With r2SCAN+rVV10 with HSE06 band edges, we obtain for monolayer hafnium nitride chloride stacked on monolayer bismuth oxybromide (remark: this method failed a lab check: barrier for holes) a valence band offset (bottom layer relative to the top layer) of -0.471 eV.